Simulation summary

compound	space group	case	functional	remark	result
Cd4BeTe5	#82	-	G₀W₀@r2SCAN (with r2SCAN's spin-orbit coupling added)	-	calculated lowest direct energy gap at the G0W0 level including spin–orbit interaction 1.90 eV; calculated energy of the minimum direct gap above E_g in G₀W₀ with SO coupling 0.00 eV
ZrVP	#62	-	r2SCAN+rVV10	-	compression modulus 189 GPa
BaCoO2	#152	(01-12) slab	r2SCAN+U	with the H2O and NH3 split	adsorption energy difference (H2O minus NH3) at a metal or metalloid cation site -1.09 eV
CuV2Te4	#6	double counting: fixed, kelvin: 600	r2SCAN+DMFT at 600 K with a fixed double counting	-	proportion of states on the magnetic ions at the poorer edge of the DMFT band gap, defined as 0 if the gap is absent or set by a broad band 0.00 %
Ta5Ru	#12	(101) slab	r²SCAN	-	work function φ 4.67 eV
scheelite-type SrMoO4	#88	-	HSE06	-	calculated minimum direct band gap 5.25 eV; bandgap calculated with spin–orbit coupling (SOC) 5.24 eV
LiAlGeSe4	#82	Vac(Se) (q = 0) center, Se-rich regime	r²SCAN	-	energy of formation 2.24 eV
GdFe4Al8	#139	-	r²SCAN	-	V/N 14.7 Å3/atom
HoClF2	#62	-	r2SCAN+rVV10	-	mass density 6.89 g/cc; signed distance to the hull of all other phases (positive above) 62 meV atom⁻¹
LaAgCdAs2	#156	-	r2SCAN+rVV10	-	mass density 7.06 g/cc; signed distance to the hull of all other phases (positive above) -12 meV atom⁻¹; E_coh 3.80 eV per atom
BaPtBi2	#129	-	r2SCAN+rVV10	-	mass density 10.02 g/cc; signed distance to the hull of all other phases (positive above) 117 meV atom⁻¹; E_coh 3.97 eV per atom; DOS(E_F) 0.54 per eV per atom
Hf2ZrN4	#62	-	r²SCAN	-	mass density 10.30 g/cc; signed distance to the hull of all other phases (positive above) 58 meV atom⁻¹; E_coh 7.19 eV per atom